r²SCAN gives an O atom (bonded to 1 In, 1 Ga and 2 Zn; 3.60 Å from the defect) at interstitial H (charge +1; as a hydroxyl; nearest metals Zn at 2.5 Å, Zn at 2.5 Å, Zn at 2.6 Å, Zn at 2.7 Å and Ga at 3.2 Å) in amorphous indium gallium zinc oxide with an atomic ratio of In:Ga:Zn = 1:1:4 (remark: not checked against measurements; a learned potential made the glass; without the cell's charged background, about 0.2 eV higher per unit of positive charge; with the core hole its sign may differ) an initial-state O 1s binding-energy shift (relative to its element's mean in the defect-free film) of 0.83 eV and an initial-state O 1s binding-energy shift (relative to the same atom without the defect) of 0.09 eV.
r²SCAN gives an O atom (bonded to 3 In; 2.91 Å from the defect) at an O vacancy (charge +2; the missing O was bonded to 4 In; nearest metals In at 2.3 Å, In at 2.5 Å, In at 2.6 Å, In at 2.7 Å and Zn at 3.2 Å) in amorphous indium-zinc oxide (5:1 In:Zn) (remark: not checked against measurements; a learned potential made the glass; without the cell's charged background, about 0.2 eV higher per unit of positive charge; with the core hole its sign may differ) an initial-state O 1s binding-energy shift (relative to its element's mean in the defect-free film) of -0.12 eV and an initial-state O 1s binding-energy shift (relative to the same atom without the defect) of 0.05 eV.
r²SCAN predicts that an O atom (bonded to 4 In; to 3 In without the defect; 3.96 Å from the defect) at an O vacancy (charge +2; the missing O was bonded to 2 In and 1 Zn; nearest metals Zn at 2.2 Å, In at 2.3 Å, In at 2.7 Å, Zn at 3.2 Å and In at 3.3 Å) in amorphous indium gallium zinc oxide with an atomic ratio of In:Ga:Zn = 5:1:3 (remark: not checked against measurements; a learned potential made the glass; without the cell's charged background, about 0.2 eV higher per unit of positive charge; with the core hole its sign may differ) has an initial-state O 1s binding-energy shift (relative to its element's mean in the defect-free film) of 0.47 eV and an initial-state O 1s binding-energy shift (relative to the same atom without the defect) of 0.46 eV.
r²SCAN gives an O atom (of a hydroxyl; neighbours Zn at 1.96 Å (which has 5 O), In at 2.14 Å (5 O); H at 0.987 Å; 0.99 Å from the defect) at interstitial H (charge -1; as a hydroxyl; nearest metals Zn at 2.3 Å, In at 2.6 Å, Zn at 2.9 Å, In at 2.9 Å and Ga at 2.9 Å) in InGaZnO4 (amorphous, low density, 5.53 g/cm³) (remark: not checked against measurements; a learned potential made the glass; metals trap two of the electrons, and in HSE06 such forms are almost never as stable as charge +1; without the cell's charged background, about 0.2 eV higher per unit of positive charge; with the core hole its sign may differ) an initial-state O 1s binding-energy shift (relative to its element's mean in the defect-free film) of 0.22 eV and an initial-state O 1s binding-energy shift (relative to the same atom without the defect) of -0.35 eV.
r²SCAN predicts that an O atom (bonded to 1 Ga and 3 Zn; 3.43 Å from the defect) at an O vacancy (charge 0; the missing O was bonded to 1 In, 1 Ga and 2 Zn; nearest metals Ga at 1.7 Å, Zn at 1.7 Å, In at 1.8 Å, Zn at 2.3 Å and In at 3.4 Å) in amorphous indium gallium zinc oxide with an atomic ratio of In:Ga:Zn = 1:1:2 (remark: not checked against measurements; a learned potential made the glass; with the core hole its sign may differ) has an initial-state O 1s binding-energy shift (relative to its element's mean in the defect-free film) of 0.05 eV and an initial-state O 1s binding-energy shift (relative to the same atom without the defect) of -0.13 eV.
r²SCAN predicts that an O atom (bonded to 1 In and 2 Ga; 2.12 Å from the defect) at an O vacancy (charge +2; the missing O was bonded to 1 In, 2 Ga and 1 Zn; nearest metals Ga at 1.9 Å, Ga at 2.2 Å, Zn at 2.3 Å, In at 2.7 Å and Ga at 3.0 Å) in amorphous indium gallium zinc oxide with an atomic ratio of In:Ga:Zn = 2:3:1 (remark: not checked against measurements; a learned potential made the glass; without the cell's charged background, about 0.2 eV higher per unit of positive charge; with the core hole its sign may differ) has an initial-state O 1s binding-energy shift (relative to its element's mean in the defect-free film) of 0.40 eV and an initial-state O 1s binding-energy shift (relative to the same atom without the defect) of 0.87 eV.
r²SCAN gives an O atom (bonded to 1 In, 1 Ga and 1 Zn; 3.11 Å from the defect) at an O vacancy holding one H (charge -1; as H on metal; the missing O was bonded to 1 In and 2 Zn; nearest metals Zn at 1.8 Å, In at 2.1 Å, Zn at 2.8 Å, Zn at 2.8 Å and Zn at 3.0 Å) in amorphous indium gallium zinc oxide with an atomic ratio of In:Ga:Zn = 1:3:6 (remark: not checked against measurements; a learned potential made the glass; it may ionize in a larger cell; metals trap two of the electrons, and in HSE06 such forms are almost never as stable as charge +1; without the cell's charged background, about 0.2 eV higher per unit of positive charge; with the core hole its sign may differ) an initial-state O 1s binding-energy shift (relative to its element's mean in the defect-free film) of -0.18 eV and an initial-state O 1s binding-energy shift (relative to the same atom without the defect) of -0.09 eV.
r²SCAN gives an O atom (bonded to 3 Ga; 2.66 Å from the defect) at an O vacancy holding two H (charge 0; as two H on metals; the missing O was bonded to 2 Ga and 2 Zn; nearest metals Zn at 1.8 Å, Ga at 2.0 Å, Ga at 2.1 Å, Zn at 2.3 Å and Ga at 3.3 Å) in amorphous gallium-zinc oxide (5:1 Ga:Zn) (remark: not checked against measurements; a learned potential made the glass; with the core hole its sign may differ) an initial-state O 1s binding-energy shift (relative to its element's mean in the defect-free film) of 0.50 eV and an initial-state O 1s binding-energy shift (relative to the same atom without the defect) of 0.02 eV.
r²SCAN predicts that an O atom (bonded to 1 In and 2 Ga; 3.94 Å from the defect) at an O vacancy (charge +2; the missing O was bonded to 1 In and 3 Ga; nearest metals In at 2.0 Å, Ga at 2.2 Å, Ga at 2.4 Å, Ga at 2.8 Å and Ga at 3.3 Å) in amorphous indium-gallium oxide (1:5 In:Ga) (remark: not checked against measurements; a learned potential made the glass; includes a lasting rearrangement of the glass; without the cell's charged background, about 0.2 eV higher per unit of positive charge; with the core hole its sign may differ) has an initial-state O 1s binding-energy shift (relative to its element's mean in the defect-free film) of 0.21 eV and an initial-state O 1s binding-energy shift (relative to the same atom without the defect) of 0.23 eV.
r²SCAN gives an O atom (bonded to 3 In and 1 Zn; 3.00 Å from the defect) at interstitial H (charge +1; as a hydroxyl; nearest metals Zn at 2.3 Å, In at 2.6 Å, In at 2.6 Å, Zn at 2.6 Å and In at 2.9 Å) in amorphous In-Zn oxide (In:Zn = 2:1) (remark: not checked against measurements; a learned potential made the glass; without the cell's charged background, about 0.2 eV higher per unit of positive charge; with the core hole its sign may differ) an initial-state O 1s binding-energy shift (relative to its element's mean in the defect-free film) of 0.46 eV and an initial-state O 1s binding-energy shift (relative to the same atom without the defect) of -0.14 eV.
r²SCAN predicts that an O atom (bonded to 1 In, 1 Ga and 2 Zn; 3.25 Å from the defect) at interstitial H (charge +1; as a hydroxyl; nearest metals In at 2.6 Å, Zn at 2.7 Å, In at 2.7 Å, Ga at 2.7 Å and In at 2.8 Å) in amorphous indium gallium zinc oxide with an atomic ratio of In:Ga:Zn = 3:1:1 (remark: not checked against measurements; a learned potential made the glass; without the cell's charged background, about 0.2 eV higher per unit of positive charge; with the core hole its sign may differ) has an initial-state O 1s binding-energy shift (relative to its element's mean in the defect-free film) of 0.03 eV and an initial-state O 1s binding-energy shift (relative to the same atom without the defect) of 0.02 eV.
r²SCAN gives an O atom (bonded to 1 In and 2 Ga; 2.63 Å from the defect) at an O vacancy holding one H (charge +1; as H on metal; the missing O was bonded to 1 In and 3 Ga; nearest metals Ga at 1.8 Å, In at 2.0 Å, Ga at 2.5 Å, Ga at 2.7 Å and Ga at 3.0 Å) in amorphous indium-gallium oxide (1:1 In:Ga) (remark: not checked against measurements; a learned potential made the glass; without the cell's charged background, about 0.2 eV higher per unit of positive charge; with the core hole its sign may differ) an initial-state O 1s binding-energy shift (relative to its element's mean in the defect-free film) of 0.41 eV and an initial-state O 1s binding-energy shift (relative to the same atom without the defect) of 0.11 eV.
r²SCAN gives an O atom (bonded to 2 Ga and 1 Zn; 3.35 Å from the defect) at interstitial H (charge -1; as H on metal; nearest metals Zn at 1.7 Å, Zn at 1.7 Å, Zn at 2.6 Å, Ga at 2.6 Å and Zn at 3.4 Å) in amorphous gallium-zinc oxide (1:2 Ga:Zn) (remark: not checked against measurements; a learned potential made the glass; usually not the lowest form at this charge; without the cell's charged background, about 0.2 eV higher per unit of positive charge; with the core hole its sign may differ) an initial-state O 1s binding-energy shift (relative to its element's mean in the defect-free film) of 0.31 eV and an initial-state O 1s binding-energy shift (relative to the same atom without the defect) of -0.07 eV.
r²SCAN gives an O atom (bonded to 1 In, 2 Ga and 1 Zn; 3.81 Å from the defect) at interstitial H (charge -1; as H on metal; nearest metals In at 1.8 Å, In at 2.0 Å, Ga at 2.8 Å, In at 3.1 Å and Zn at 3.2 Å) in amorphous indium gallium zinc oxide with an atomic ratio of In:Ga:Zn = 2:2:1 (remark: not checked against measurements; a learned potential made the glass; usually not the lowest form at this charge; without the cell's charged background, about 0.2 eV higher per unit of positive charge; with the core hole its sign may differ) an initial-state O 1s binding-energy shift (relative to its element's mean in the defect-free film) of 0.51 eV and an initial-state O 1s binding-energy shift (relative to the same atom without the defect) of -0.02 eV.
r²SCAN gives an O atom (bonded to 3 Ga; to 3 Ga and 1 Zn without the defect; 3.93 Å from the defect) at an O vacancy holding one H (charge -1; as H on metal; the missing O was bonded to 3 Ga; nearest metals Ga at 1.4 Å, Zn at 2.0 Å, Ga at 2.3 Å, Zn at 3.0 Å and Ga at 3.2 Å) in amorphous In-Ga-Zn oxide (In:Ga:Zn = 1:2:1) (remark: not checked against measurements; a learned potential made the glass; metals trap two of the electrons, and in HSE06 such forms are almost never as stable as charge +1; without the cell's charged background, about 0.2 eV higher per unit of positive charge; with the core hole its sign may differ) an initial-state O 1s binding-energy shift (relative to its element's mean in the defect-free film) of -0.08 eV and an initial-state O 1s binding-energy shift (relative to the same atom without the defect) of 0.14 eV.
r²SCAN predicts that an O atom (bonded to 1 In and 2 Ga; 3.08 Å from the defect) at interstitial H (charge -1; as H on metal; nearest metals In at 1.8 Å, Ga at 2.7 Å, Ga at 2.7 Å, Zn at 2.8 Å and Zn at 2.9 Å) in amorphous indium gallium zinc oxide with an atomic ratio of In:Ga:Zn = 1:3:2 (remark: not checked against measurements; a learned potential made the glass; usually not the lowest form at this charge; without the cell's charged background, about 0.2 eV higher per unit of positive charge; with the core hole its sign may differ) has an initial-state O 1s binding-energy shift (relative to its element's mean in the defect-free film) of -0.03 eV and an initial-state O 1s binding-energy shift (relative to the same atom without the defect) of -0.02 eV.